Computed values

tetragonal VPd₂Ni (P4/mmm) was studied in r2SCAN+rVV10, where its density of electronic states g(E) within roughly 0.2 eV on either side of the Fermi level equals 1.216 states/eV per atom and its average Fermi velocity equals 3.198 10⁵ m/s.